Calculated properties

1. C7H15NO4 (P2_1): r2SCAN+rVV10 mean Bader basin volume (C) 7.4 Å³, mean Bader basin volume (H) 4.8 Å³, mean Bader basin volume (O) 16.8 Å³, mean Bader basin volume (N) 7.2 Å³
2. Ni2Fe3 (P4/mmm): r2SCAN meta-GGA unscreened plasma energy of free electrons 6.75 eV, least unscreened plasma energy over polarisations 6.06 eV, lowest plasmon 12.09 eV, plasmonic quality −ε1/ε2 at 633 nm 0.14, sunlight absorbed by an opaque piece 35 %, daylight through a 10 nm film 18 %
3. Fe7Si (I4/mmm): r2SCAN meta-GGA log moment slope with log volume 0.67, hydrostatic bulk modulus 179 GPa
4. GaZn3Ag4Sr2 (P-4m2): r2SCAN meta-GGA (remark: metallic, and in good metals electrons carry most of the heat) bulk over shear modulus 4.07, longitudinal sound speed 3.44 km/s, transverse sound speed 1.48 km/s, mean sound speed 1.67 km/s, Debye temperature 178 K, minimum lattice thermal conductivity 0.46 W/(m K)